[r2SCAN with spin–orbit coupling] KNaSO4 [P-3m1], holes (remark: The holes are so heavy that they may hop rather than move in bands, which the calculation assumes): thermoelectric power (TEP) at 600 K with doping of 1e+18 per cubic centimetre = 867 μV K⁻¹, thermoelectric power (TEP) at 600 K with doping of 1e+19 per cubic centimetre = 669 μV K⁻¹, thermoelectric power (TEP) at 600 K with doping of 1e+20 per cubic centimetre = 471 μV K⁻¹, thermoelectric power (TEP) at 600 K with doping of 1e+21 per cubic centimetre = 272 μV K⁻¹
[r2SCAN+rVV10] cubic tricalcium diphosphide [Ia-3]: constant-volume specific heat (Cv, 298 K) = 0.631 J g⁻¹ K⁻¹
[r2SCAN+rVV10] orthorhombic HfMnSe5Sr2 [Cmc21]: maximum phonon wavenumber = 281 cm^-1, highest zone-center longitudinal optical phonon frequency = 281 cm^-1, DOS-weighted average phonon frequency ωav = 131 cm^-1, θD (from mean phonon frequency) = 251 K, width of the largest phonon bandgap = 21 cm^-1, ZPVE = 24.3 meV per atom
[r2SCAN with spin–orbit coupling] tetragonal O4PbZr [I41md], electron carriers: thermoelectric power (TEP) at 300 K with doping of 1e+18 per cubic centimetre = -340 μV K⁻¹, thermoelectric power (TEP) at 300 K with doping of 1e+19 per cubic centimetre = -158 μV K⁻¹, thermoelectric power (TEP) at 300 K with doping of 1e+20 per cubic centimetre = -44 μV K⁻¹
[r2SCAN] rhombohedral ordered Mg0.75Zn0.25O [R-3m], at 600 kelvin: median mean free path of heat carriers = 3.8 nm, median speed of heat-carrying phonons = 4.0 km/s, median τph (heat carriers) = 0.96 ps
[r2SCAN and PBEsol+U] monoclinic AgCrHfS4 [Cm]: stiffness coefficient c11 = 52.1 GPa, stiffness coefficient c12 = 25.9 GPa, stiffness coefficient c13 = 51.5 GPa, stiffness coefficient c22 = 141 GPa, stiffness coefficient c23 = 40.4 GPa, stiffness coefficient c33 = 104 GPa
[r2SCAN+U] CaVF5 [C2/c]: pressure derivative of the highest mode frequency = 9.8 cm-1/GPa, −d ln ω_max/d ln V = 1.31, γ_min for phonon modes with ω ≥ 50 cm-1 = -5.5, volumetric elastic modulus = 81 GPa
[r2SCAN with spin–orbit coupling] triclinic ordered Ga1.5Al0.5O3 [P-1], p-type transport: thermoelectric power (TEP) at 900 K with doping of 1e+18 per cubic centimetre = 838 μV K⁻¹, thermoelectric power (TEP) at 900 K with doping of 1e+19 per cubic centimetre = 639 μV K⁻¹, thermoelectric power (TEP) at 900 K with doping of 1e+20 per cubic centimetre = 441 μV K⁻¹, thermoelectric power (TEP) at 900 K with doping of 1e+21 per cubic centimetre = 242 μV K⁻¹